Computed values

At the r²SCAN level, LaMgZn$_{2}$ (space group Fm$\bar{3}$m) shows an optical reflectivity R at 450 nm of 58 %, an optical reflectivity R at 550 nm of 58 %, an optical reflectivity R at 633 nm of 67 % and an optical reflectivity R at 650 nm of 68 %.

At the r²SCAN level, Hf$_{2}$Ga$_{3}$ (space group Fdd2) shows an optical reflectivity R at 450 nm of 49 %, an optical reflectivity R at 550 nm of 52 %, an optical reflectivity R at 633 nm of 53 % and an optical reflectivity R at 650 nm of 53 %.

According to r²SCAN, Zr$_{2}$PdZn$_{3}$ (space group Fmmm) has an optical reflectivity R at 450 nm of 57 %, an optical reflectivity R at 550 nm of 62 %, an optical reflectivity R at 633 nm of 65 % and an optical reflectivity R at 650 nm of 65 %.

According to r²SCAN, Sr$_{2}$MgGa$_{2}$ (space group C2/m) has an optical reflectivity R at 450 nm of 52 %, an optical reflectivity R at 550 nm of 52 %, an optical reflectivity R at 633 nm of 53 % and an optical reflectivity R at 650 nm of 53 %.

At the r²SCAN level, Rh$_{4}$Al (space group I4/m) shows an optical reflectivity R at 450 nm of 70 %, an optical reflectivity R at 550 nm of 72 %, an optical reflectivity R at 633 nm of 74 % and an optical reflectivity R at 650 nm of 74 %.

At the r²SCAN level, ScZrRhCu (space group F-43m) shows an optical reflectivity R at 450 nm of 30 %, an optical reflectivity R at 550 nm of 43 %, an optical reflectivity R at 633 nm of 48 % and an optical reflectivity R at 650 nm of 48 %.

At the r²SCAN level, La$_{2}$Rh$_{3}$ZnSb$_{4}$ (space group P$\bar{4}$m2) shows an optical reflectivity R at 450 nm of 45 %, an optical reflectivity R at 550 nm of 44 %, an optical reflectivity R at 633 nm of 45 % and an optical reflectivity R at 650 nm of 45 %.

According to r²SCAN, HfTaNb$_{3}$ (space group Cmcm) has an optical reflectivity R at 450 nm of 48 %, an optical reflectivity R at 550 nm of 44 %, an optical reflectivity R at 633 nm of 59 % and an optical reflectivity R at 650 nm of 64 %.